| formula | space group | system | method | remark | density of states at the Fermi level [states/(eV atom)] |
|---|---|---|---|---|---|
| titanium trialuminide | #139 | isolated 1.14 nm thick (112) slab, D022 structure, 5 atomic layers | RPBE on rescaled r²SCAN geometries | functionals differ widely on its moments | 0.555 |
| rhodium aluminide | #221 | isolated 1.12 nm thick (111) slab, 13 atomic layers, symmetric Al termination | PBEsol + non-self-consistent spin-orbit coupling on rescaled r²SCAN geometries | - | 0.479 |